Simulation summary

SnPd$_3$Ba (Imma); r2SCAN; ε″ (interband, 3 eV) 8.6; ε″ (interband, 5 eV) 4.0
Cr$_2$VB$_4$ (Immm); r2SCAN; formation enthalpy -0.58 eV/atom